DFT results

At the PBE level, KH [Fm-3m] shows a harmonic mean of the directional hole effective masses of 1.236 m₀, a modulus of rigidity (Hill average) of 10.61 GPa, a VRH-averaged elastic modulus E of 25.35 GPa, a C11 of 28.63 GPa, a C12 of 6.46 GPa and a C44 of 10.30 GPa. At the WC level, zincite (ZnO) ((0001)-plane biaxial strain: -0.8%) shows a harmonic mean of the directional hole effective masses of 0.456 m₀, a strain energy of 1.206 meV per atom and a mean in-plane stress σ_∥ (positive = tensile) of -1.897 GPa. Experimentally, unstrained ZnO (wurtzite, P63mc) has a hole mass of 0.59 m_e. At the LAK level, In3BN4 [R-3m] shows a harmonic mean of the directional hole effective masses of 0.602 m₀. According to PBE, rocksalt CaSe [Fm-3m] has a harmonic mean of the directional hole effective masses of 0.403 m₀, a modulus of rigidity (Hill average) of 32.35 GPa, a VRH-averaged elastic modulus E of 79.22 GPa, a C11 of 104.7 GPa and a C12 of 19.58 GPa.